First-principles data

Crystal	Symmetry	Case	Functional	Remark	Result
HoClF$_2$	P4$_2$/mnm	-	r2SCAN+rVV10	-	formation energy -3.9 eV/atom
Sc$_2$Al	P6$_3$/mmc	(10$\bar{1}$2)-oriented surface	r2SCAN+rVV10	-	surface energy 1.6 J/m2
Y$_3$Al	Pm$\bar{3}$m	(100)-oriented surface	r2SCAN	on the Y side of (100), with the saddle 0.41 eV below the gas	barrier to splitting gaseous NH3 in r2SCAN 0.00 eV
Ba$_3$ZrIr$_2$O$_9$	P6$_3$/mmc	neutral V$_\text{O}$	r2SCAN	-	change of the net moment by a vacancy 0.00 μB